Computed values

## AlBr<sub>3</sub>/Al<sub>3</sub>Sc(111) with mixed Al/Sc termination
r²SCAN+rVV10//rev-vdW-DF2 results
remark: the same calculation in rev-vdW-DF2 missed its lab check
adsorption energy (negative if bound): -2.09 eV
formation energy (against Al(s), HBr(g) and H2(g)): -5.21 eV

## Si(OEt)4 adsorbed on Si(100)-(2×1), with one Cl on each dimer atom, adsorbed without dissociation, 0.85/nm²
rev-vdW-DF2//r²SCAN+rVV10 results
remark: not checked against measurements
adsorption energy (negative if bound): -0.52 eV

## Hf(NMe2)4 adsorbed on TiN(111), with a full layer of O in the places of the next N, and H on one O in three, adsorbed without dissociation, 0.62/nm²
vdW-DF2 results
remark: not checked against measurements; an idealized termination; at best metastable, as a reacted form is lower in r2SCAN+rVV10
adsorption energy (negative if bound): -1.01 eV

## Hf(OMe)4 adsorbed on α-cristobalite SiO2(101) with 2.4 OSiMe3 and 2.4 OH per nm², adsorbed without dissociation, 0.61/nm²
RPBE-D3//r²SCAN+rVV10 results
remark: not checked against measurements; one of several forms of this termination; counts from the monomer, though the vapour can be largely dimers
adsorption energy (negative if bound): -0.87 eV

## PH<sub>3</sub>/CoSi(100) with mixed Co/Si termination
optB88-vdW//rev-vdW-DF2 results
remark: the same calculation in rev-vdW-DF2 missed its lab check
adsorption energy (negative if bound): -1.63 eV

## adsorption structure of CH<sub>3</sub>F on bare, non-hydroxylated α-Al<sub>2</sub>O<sub>3</sub>(0001), adsorbed without dissociation, 0.73/nm²
HSE06-D3//r²SCAN+rVV10 results
remark: not checked against measurements
adsorption energy (negative if bound): -1.00 eV

## CH4 adsorbed on bare monoclinic HfO2(001), coverage 0.95 per nm², intact
RPBE-D3//r²SCAN+rVV10 results
remark: the surface is metastable, as it has a lower form
adsorption energy (negative if bound): -0.15 eV

## Al(CH3CH(CH2)CH3)2(dmap) adsorbed on Al/Ni-terminated NiAl(110), dmap: 1-dimethylamino-2-propoxide
RPBE//rev-vdW-DF2 results
remark: the same calculation in rev-vdW-DF2 missed its lab check
adsorption energy (negative if bound): 0.35 eV
formation energy (against Al(s), CH4(g), H2O(g), NH3(g) and H2(g)): 11.29 eV

## SiMe3Cl adsorbed on hydroxylated bixbyite Y2O3(111), with 3.1 bridging OH per nm², adsorbed without dissociation, 0.52/nm²
ωB97M-V//r²SCAN+rVV10 results
remark: not checked against measurements; at best metastable, as a reacted form is lower in r2SCAN+rVV10
adsorption energy (negative if bound): -0.79 eV

## iPrOH adsorbed on Ru(0001), with a quarter layer of O in hcp hollows (2×2), adsorbed without dissociation, 0.99/nm²
rev-vdW-DF2 results
remark: not checked against measurements
adsorption energy (negative if bound): -1.12 eV

## HCl on AlN(10-10) (F on every top Al, H on every top N, one each), adsorbed without dissociation, 1.08/nm²
r²SCAN+rVV10 results
remark: not checked against measurements
adsorption energy (negative if bound): -0.44 eV

## CH<sub>2</sub>CHNCH<sub>2</sub> on Si-terminated NiSi<sub>2</sub>(111)
rev-vdW-DF2 results
remark: this method missed its lab check
adsorption energy (negative if bound): -1.94 eV
formation energy (against CH4(g), NH3(g) and H2(g)): 3.08 eV

## CH<sub>3</sub>CH<sub>2</sub>NHCH<sub>3</sub> adsorbed on δ-Ni<sub>2</sub>Si(100) (b < a < c setting) with Ni termination
optB88-vdW//rev-vdW-DF2 results
remark: the same calculation in rev-vdW-DF2 missed its lab check
adsorption energy (negative if bound): -1.60 eV
formation energy (against CH4(g), NH3(g) and H2(g)): 0.83 eV

## tBuCOOH adsorbed on Si0.5Ge0.5(100)-(2×1), with one H on each dimer atom, adsorbed without dissociation, 0.82/nm²
ωB97M-V//r²SCAN+rVV10 results
remark: not checked against measurements; one random arrangement of the alloy; at best metastable, as a reacted form is lower in r2SCAN+rVV10
adsorption energy (negative if bound): -0.48 eV

## SiH2(NEt2)2 adsorbed on a free monolayer of MoS2, adsorbed without dissociation, 0.72/nm²
rev-vdW-DF2//r²SCAN+rVV10 results
remark: not checked against measurements
adsorption energy (negative if bound): -0.68 eV

## SiH<sub>2</sub>Cl<sub>2</sub> adsorption complex on hydroxylated wz-ZnO(10-10) (3.0 terminal OH/nm², 3.0 bridging OH/nm², 3.0 H<sub>2</sub>O/nm²), adsorbed without dissociation, 0.75/nm²
ωB97M-V//r²SCAN+rVV10 results
remark: not checked against measurements; at best metastable, as a reacted form is lower in r2SCAN+rVV10
adsorption energy (negative if bound): -1.09 eV

## cyclo[C(CH<sub>2</sub>CH<sub>3</sub>)CH<sub>2</sub>CH<sub>2</sub>CH<sub>2</sub>CH]* on Ni(111)
rev-vdW-DF2 results
remark: this method missed its lab check
adsorption energy (negative if bound): -1.08 eV
formation energy (against CH4(g) and H2(g)): 4.80 eV

## CH2NH adsorbed on Hf/N-terminated HfN(100)
optB88-vdW//rev-vdW-DF2 results
remark: the same calculation in rev-vdW-DF2 missed its lab check
adsorption energy (negative if bound): -2.14 eV
formation energy (against CH4(g), NH3(g) and H2(g)): 0.21 eV

## Hf(OEt)4 adsorbed on β-Si3N4(0001) with 6.0 F and 6.0 NH per nm², coverage 0.67 per nm², intact
RPBE-D3//r²SCAN+rVV10 results
remark: not checked against measurements; counts from the monomer, though the vapour can be largely dimers
adsorption energy (negative if bound): -0.85 eV

## atomic O adsorbed on GaN(0001), with H on three in four of the top Ga atoms, adsorbate surface density 0.95 × 10¹⁸ m⁻²
r²SCAN+rVV10 results
remark: not checked against measurements; the slab has an unscreened polarization field; at best metastable, as a reacted form is lower in r2SCAN+rVV10; a bond of the surface opens
adsorption energy (negative if bound): -2.11 eV
adsorption energy (against half a free O2 molecule): 0.73 eV

## adsorbed NH<sub>3</sub> on bare Ta(110), adsorbed without dissociation, 0.81/nm²
RPBE results
remark: the same calculation in r2SCAN+rVV10 missed its lab check
adsorption energy (negative if bound): -0.70 eV

## AlHI<sub>2</sub> on Al-terminated Al<sub>3</sub>Ti(110)
rev-vdW-DF2 results
remark: this method missed its lab check
adsorption energy (negative if bound): -2.33 eV
formation energy (against Al(s), HI(g) and H2(g)): -3.75 eV

## PF3 adsorbed on Si-terminated PtSi(011) (axes b < a < c)
optB88-vdW//rev-vdW-DF2 results
remark: the same calculation in rev-vdW-DF2 missed its lab check
adsorption energy (negative if bound): -0.45 eV
formation energy (against HF(g), PH3(g) and H2(g)): -1.99 eV

## adsorbed SiH<sub>3</sub>Cl on bare Mo(110), adsorbed without dissociation, 0.89/nm²
RPBE results
remark: the same calculation in r2SCAN+rVV10 missed its lab check; at best metastable, as a reacted form is lower in r2SCAN+rVV10
adsorption energy (negative if bound): -1.87 eV

## atomic H adsorbed on bare diamond(100), with symmetric dimers (2×1), adsorbate surface density 0.99 × 10¹⁸ m⁻²
HSE06-D3//r²SCAN+rVV10 results
remark: the same calculation in r2SCAN+rVV10 missed its lab check
adsorption energy (negative if bound): -4.05 eV
adsorption energy (against half a free H2 molecule): -1.78 eV

## imidazole adsorbed on hydroxylated anatase TiO2(001), with 4.7 terminal OH per nm², coverage 0.78 per nm², intact
HSE06-D3//r²SCAN+rVV10 results
remark: not checked against measurements; the real surface's reconstruction is left out
adsorption energy (negative if bound): -1.22 eV

## adsorbed Cl on the (2×1)-reconstructed Ge(100) surface with each dimer atom capped by one H, adsorbate surface density 0.78 × 10¹⁸ m⁻²
rev-vdW-DF2//r²SCAN+rVV10 results
remark: not checked against measurements; a self-trapped state could be lower; the gap nearly closes, so it's sensitive to the cell and method
adsorption energy (negative if bound): -2.01 eV
adsorption energy (against half a free Cl2 molecule): -0.60 eV

## 1,2,4-triazole adsorbed on amorphous Si2N2O with 1.7 NH2, 3.4 OH and 3.4 NH per nm², adsorbed without dissociation, 0.85/nm²
HSE06-D3//r²SCAN+rVV10 results
remark: not checked against measurements; one small patch, and a learned potential made the glass; the surface is metastable, as it has a lower form
adsorption energy (negative if bound): -0.91 eV

## Cl atom adsorbed on the W(110) surface
r²SCAN+rVV10//rev-vdW-DF2 results
remark: the same calculation in rev-vdW-DF2 missed its lab check
adsorption energy (negative if bound): -4.44 eV
formation energy (against HCl(g) and H2(g)): -2.18 eV

## Si(OEt)4 adsorbed on bare β-Ga2O3(010), coverage 0.73 per nm², intact
RPBE-D3//r²SCAN+rVV10 results
remark: not checked against measurements; the surface is metastable, as it has a lower form; a bond of the surface opens
adsorption energy (negative if bound): -2.69 eV

## F adatom on Rh(111) precovered with 4.0 I atoms per nm², 1.01 nm² surface supercell
RPBE//rev-vdW-DF2 results
remark: the same calculation in rev-vdW-DF2 missed its lab check on clean surfaces
adsorption energy (negative if bound): -3.23 eV
change in adsorption energy from the clean surface (positive if weaker): 0.00 eV

## Mo(NtBu)2(NMe2)2 adsorbed on bare Cu2O(111), adsorbed without dissociation, 0.81/nm²
RPBE-D3//r²SCAN+rVV10 results
remark: not checked against measurements
adsorption energy (negative if bound): -4.07 eV